First-principles data

Formula, Space group, Method, Result
Hf3GeB, Cmcm, DFT (r2SCAN), per-atom electron population of the occupied Hf(5d) states 3.0; DOS-weighted average of E − EF over occupied Hf 5d states -2.02 eV; per-atom electron population of the occupied Ge(4s) states 1.3; DOS-weighted average of E − EF over occupied Ge 4s states -8.89 eV; per-atom electron population of the occupied Ge(4p) states 3.1; DOS-weighted average of E − EF over occupied Ge 4p states -2.73 eV
RbTlSnF6, P-31c, DFT (r2SCAN), "m*_DOS (electrons) 1.0 m_0; effective DOS Nc (T = 300 K) 2.6e+19 cm⁻³; energy of the next conduction band above the lowest one 1.02 eV; hole effective mass mp* 3.3 m_0; m*_DOS,h 5.0 m_0; effective density of states at the valence band edge at room temperature 2.8e+20 cm⁻³"
V2O(BO3), P2_1/c, r2SCAN+U, mean Bader effective charge QB of V 1.77 e; mean Bader effective charge QB of B 2.42 e; mean Bader effective charge QB of O -1.49 e
Zr6AuIn, P4/mmm, DFT (r2SCAN), density of states at the Fermi energy including spin-orbit interaction 0.91 per eV per atom
C9H4MnN2O4, P2_1/c, r2SCAN+rVV10 shifted to the HSE06 gap, long-wavelength refractive index 1.84; high-frequency dielectric constant 3.38; real refractive index (589 nm) 1.89; static electronic birefringence 0.333; Δn at 589 nm 0.381; νd 23
TaIr2Zn, Pmmm, DFT (r2SCAN), per-atom electron population of the occupied Ta(5d) states 3.9; DOS-weighted average of E − EF over occupied Ta 5d states -3.75 eV; per-atom electron population of the occupied Ir(5d) states 8.1; DOS-weighted average of E − EF over occupied Ir 5d states -3.38 eV; per-atom electron population of the occupied Zn(3d) states 9.9; DOS-weighted average of E − EF over occupied Zn 3d states -7.61 eV
C2H5KN3O3PS2, P-1, hybrid DFT (HSE06), theoretical electronic band gap 4.70 eV
RbAg2PS4, I-42m, DFT (r2SCAN), "m*_DOS (electrons) 0.26 m_0; effective DOS Nc (T = 300 K) 3.4e+18 cm⁻³; energy of the next conduction band above the lowest one 2.00 eV; hole effective mass mp* 0.66 m_0; m*_DOS,h 0.64 m_0; effective density of states at the valence band edge at room temperature 1.3e+19 cm⁻³"
Rh6Ga5Si, Immm, DFT (r2SCAN), per-atom electron population of the occupied Si(3p) states 2.5; DOS-weighted average of E − EF over occupied Si 3p states -5.25 eV
Zn3(BO3)(PO4), Cm, r2SCAN with spin–orbit coupling, VB spin splitting 0.00 meV; spin splitting of the conduction band 0.00 meV
ordered GeSe1.5S0.5, Cm, r2SCAN+rVV10, effective hole mass along a direction tilted 11° from the c axis 1.4 m_0; hole effective mass along the b axis 1.8 m_0; hole effective mass at 11° from the normal to the bc plane 2.5 m_0
HoNiAl4, Cmcm, DFT (r2SCAN), shear modulus of elasticity 66.6 GPa; Young's modulus 164 GPa; Poisson coefficient 0.23; volumetric mass density 5.44 g/cc; bulk modulus B 102 GPa; universal anisotropy index A^U 0.35